At the AM05 level, SrBiNO2 (I4/mcm) (at 7.5 GPa) (remark: doubtful) shows a density of states N(E) averaged over approximately E_F ± 0.2 eV of 0.313 states/eV per atom. At the PBEsol level, MnHfGe (P-62m, No. 189) (uniaxially strained by +1.5% along [0001], zero transverse strain) shows a density of states N(E) averaged over approximately E_F ± 0.2 eV of 0.801 states/eV per atom, a spin polarization near the Fermi level of -11.84 %, a max. atomic spin moment m_s of 2.321 μB, an energy difference ΔE with respect to the unstrained lattice of 1.935 meV atom⁻¹ and a longitudinal stress in uniaxial tension (+) or compression (−) of 3.111 GPa. According to PBEsol, MnCoFe2 (R3m, No. 160) ((0001) in-plane biaxial strain of -1%) (remark: doubtful) has a density of states N(E) averaged over approximately E_F ± 0.2 eV of 1.423 states/eV per atom, an average Fermi velocity of 2.497 10⁵ m/s, a spin polarization near the Fermi level of -3.84 % and a max. atomic spin moment m_s of 2.149 μB. According to LDA+SOC, InCr2 (I4/mmm, No. 139) (shear strain of +5.4% between the [100] and [001] directions) has a density of states N(E) averaged over approximately E_F ± 0.2 eV of 0.947 states/eV per atom and an average Fermi velocity of 2.654 10⁵ m/s. According to PBEsol, HfTa2O6 (P-3m1) (on the lattice of HfZr2O6) has a density of states N(E) averaged over approximately E_F ± 0.2 eV of 0.404 states/eV per atom. According to PBE, TaMoS4 (P-6m2, No. 187) has a density of states N(E) averaged over approximately E_F ± 0.2 eV of 0.388 states/eV per atom. At the LDA level, VInO2Se2 (P-6m2, No. 187) (remark: doubtful) shows a density of states N(E) averaged over approximately E_F ± 0.2 eV of 0.513 states/eV per atom. According to LDA, SnVS2Se2 (P3m1, No. 156) ((0001) in-plane biaxial strain of +2.25%) has a density of states N(E) averaged over approximately E_F ± 0.2 eV of 0.367 states/eV per atom, a spin polarization near the Fermi level of 77.99 % and a max. atomic spin moment m_s of 1.204 μB. According to PBE, AlAg2Li (P4/mmm, No. 123) ((001) in-plane biaxial strain of +1%) has a density of states N(E) averaged over approximately E_F ± 0.2 eV of 0.256 states/eV per atom, an average Fermi velocity of 12.01 10⁵ m/s, an energy difference ΔE with respect to the unstrained lattice of 0.964 meV atom⁻¹ and a direction-averaged in-plane stress σ_ip (positive for tension) of 1.229 GPa. At the PBE level, Sn3C2Ge (I-4m2, No. 119) ([110] axis strained uniaxially by -0.75%) shows a density of states N(E) averaged over approximately E_F ± 0.2 eV of 0.132 states/eV per atom, an energy difference ΔE with respect to the unstrained lattice of 0.422 meV atom⁻¹ and a longitudinal stress in uniaxial tension (+) or compression (−) of -0.723 GPa. At the PBE+U level, TiNbO4 (P4/mmm, No. 123) shows a density of states N(E) averaged over approximately E_F ± 0.2 eV of 0.480 states/eV per atom, a spin polarization near the Fermi level of 98.91 % and a max. atomic spin moment m_s of 0.707 μB. At the revPBE level, SbNiO3 (R-3c) shows a density of states N(E) averaged over approximately E_F ± 0.2 eV of 0.498 states/eV per atom. At the SCAN level, SrGa2 (strontium digallide) (P6/mmm, No. 191) (uniaxially strained by -4.5% along [1-100], zero transverse strain) shows a density of states N(E) averaged over approximately E_F ± 0.2 eV of 0.382 states/eV per atom, an average Fermi velocity of 6.283 10⁵ m/s and a longitudinal stress in uniaxial tension (+) or compression (−) of -6.378 GPa. According to PBEsol, HfNbCN (R3m, No. 160) (fixed VHfCN cell) has a density of states N(E) averaged over approximately E_F ± 0.2 eV of 0.290 states/eV per atom and an average Fermi velocity of 7.537 10⁵ m/s. According to LDA, MoC (P63mc) has a density of states N(E) averaged over approximately E_F ± 0.2 eV of 0.426 states/eV per atom. According to revPBE, AuFeB8 (C2/m, No. 12) (fixed FeCuB8 cell) has a density of states N(E) averaged over approximately E_F ± 0.2 eV of 0.177 states/eV per atom. At the PBEsol level, Nb3Ge (niobium-germanium) (Pm-3m, No. 221) shows a density of states N(E) averaged over approximately E_F ± 0.2 eV of 0.920 states/eV per atom. At the PBEsol level, CuAg2Mo2 (I4mm, No. 107) shows a density of states N(E) averaged over approximately E_F ± 0.2 eV of 0.726 states/eV per atom. According to PBEsol, TaMoCSn (Pmm2, No. 25) (fixed GeMoCSn cell) has a density of states N(E) averaged over approximately E_F ± 0.2 eV of 0.890 states/eV per atom and an average Fermi velocity of 2.935 10⁵ m/s. At the PBE level, NiPtCo3Fe5 (Amm2, No. 38) ((001) in-plane biaxial strain of -1%) shows a density of states N(E) averaged over approximately E_F ± 0.2 eV of 0.916 states/eV per atom, a spin polarization near the Fermi level of -53.98 % and a max. atomic spin moment m_s of 2.680 μB. At the PBE+D3(BJ) level, AgGaSSe (Pm) (-0.75% biaxial strain in the (010) plane) (remark: doubtful) shows a density of states N(E) averaged over approximately E_F ± 0.2 eV of 0.354 states/eV per atom and an energy difference ΔE with respect to the unstrained lattice of 0.801 meV atom⁻¹. According to PBEsol, CsCl-type lithium auride (shear strain of +3% between the [001] and [110] directions) has a density of states N(E) averaged over approximately E_F ± 0.2 eV of 0.250 states/eV per atom, an energy difference ΔE with respect to the unstrained lattice of 2.197 meV atom⁻¹ and a shearing stress (τ) of 1.545 GPa. At the PBE level, ZnCoTe2 (P3m1, No. 156) ((11-20) in-plane biaxial strain of -0.75%) (remark: doubtful) shows a density of states N(E) averaged over approximately E_F ± 0.2 eV of 0.554 states/eV per atom and a spin polarization near the Fermi level of -17.59 %. According to PBE, 15R-silicon carbide has a density of states N(E) averaged over approximately E_F ± 0.2 eV of 0.100 states/eV per atom.